crystal; case; method; remark; E_vac − E_F [eV]
YCI; sheet, uniaxially strained in-plane by +4.5%, normal to a shortest lattice vector; r2SCAN; -; 4.51
CuSnO2; sheet, +0.8% uniaxial strain along the shortest lattice vector; PBE; doubtful; 5.13
TaSeS; sheet; r2SCAN; doubtful; 5.70
ReMoS4; sheet, biaxially strained in plane by +2.4%; PBE; -; 4.38
Ti2Te2P; sheet; WC; -; 5.00
TaWS4; sheet; PBEsol; -; 5.84
LuTe3; sheet; HSE06; doubtful: this k-mesh is coarse for a metal; 5.47
niobium diselenide; sheet, +2% uniaxial strain along the shortest lattice vector; WC; -; 5.65